DFT results

When the aqueous cleavage of the Si-O bond of Si(OSiH3)2(OH)-OSiH3 (a cluster model of SiO2) by NH2O⁻ (3 further explicit waters, etchant at 1 mol/L, associative path) is calculated with ωB97M-V/SMD//B3LYP-D4 (remark: this method missed its lab check; B3LYP-D4 and ωB97M-V disagree, so the saddle may be misplaced; a lower path may exist), the free energy of activation ΔG$_{act}$ (25 °C, max. rise from reactants or any prior minimum) is 62.6 kJ/mol, the log10 of the reaction rate per bond in 1/s from the Eyring equation at 25 °C with 1 M etchant is 1.8 and the decimal logarithm of the second-order Eyring rate coefficient per bond in dm³ mol⁻¹ s⁻¹ at 25 °C and infinite dilution is 6.7.
We ran HSE06-D3//r²SCAN+rVV10 on H$_{2}$O on an isolated monolayer of MoS$_{2}$ (coverage 0.72 × 10¹⁴ cm⁻², molecular state) (remark: not checked against measurements) and found that its adsorption energy, defined as E(adsorbate/surface) − E(surface) − E(free adsorbate) is -0.16 eV.
When a free-standing 0.41 nm thick (111) film of NiAl (space group Pm-3m) (5 atomic layers, both faces Al-terminated, 300 K, current along [1-21]) is calculated with RPBE on rescaled r²SCAN geometries (remark: not checked against measurements), the G$_{ball}$/W (ΔE$_{F}$ = -0.2 eV) is 5.90 G₀/nm, the G$_{ball}$/W (ΔE$_{F}$ = -0.1 eV) is 5.55 G₀/nm, the G$_{ball}$/W (ΔE$_{F}$ = +0.1 eV) is 4.04 G₀/nm and the G$_{ball}$/W (ΔE$_{F}$ = +0.2 eV) is 3.45 G₀/nm.
When a single gas-phase pair of neutral Ti and Ge atoms (lowest-energy state found, zero impact parameter, as a function of c.m. collision energy) is calculated with scalar-relativistic MP2 (remark: not checked against measurements; less sure, as one determinant describes the pair poorly), the r$_{min}$ at 30 eV is 1.273 Å.
We ran harmonic transition-state theory on r²SCAN+rVV10//rev-vdW-DF2 on the reaction Ru(dmbd)(CO)3* → Ru(CO)3* + dmbd* on Ru(0001) precovered with 1.3 dmbd per nm² (1.59 nm² cell, dmbd: 2,3-dimethylbutadiene) (remark: the same calculation in rev-vdW-DF2 missed its lab check on clean surfaces' barriers; a lower path may have been missed; only an estimate, as no saddle converged; may be too fast, as any rise to the separated fragments isn't counted) and found that its log₁₀ of the reaction probability per gas-surface collision at 300 °C, without blocking by the layer is 0.0.
We ran PBEsol on rescaled r²SCAN geometries (VASP) on interstitial B at the intrinsic stacking fault on (111) in Al (space group Fm-3m) (remark: not checked against measurements) and found that its segregation energy at the lowest-energy site in the fault (negative = bound) is -0.436 eV.
When aqueous Si-O scission with the HF/H$_{3}$O⁺ pair as the etchant (Si(OSiH$_{3}$)$_{3}$-OH cluster for SiO$_{2}$) (extra explicit H2O: 3, etchant: 1 mol/L, preassociated, mechanism: associative) is calculated with B3LYP-D4/C-PCM (remark: this method missed its lab check), the Gibbs energy change at 25 °C on going from the structure at the foot of the ωB97M-V barrier to the one at its top is 78.2 kJ/mol.
We ran r²SCAN+rVV10 on one NH3 molecule in amorphous organosilicate dielectric (SiCOH) containing one -CH3 group per silicon atom (simulated as Si$_{22}$C$_{22}$O$_{33}$H$_{66}$) (most favorable site in one cell, center to nearest glass atom 1.94 Å before insertion, shortest contact after insertion 2.29 Å for H–H, no thermal motion) (remark: the glass is a bond-switching model) and found that its ω$_{harm}$ of the guest (7th highest mode, fixed host) is 280 1/cm, its ω$_{harm}$ of the guest (8th highest mode, fixed host) is 240 1/cm, its ω$_{harm}$ of the guest (9th highest mode, fixed host) is 210 1/cm, its ω$_{harm}$ of the guest (10th highest mode, fixed host) is 130 1/cm and its ω$_{harm}$ of the guest (11th highest mode, fixed host) is 100 1/cm.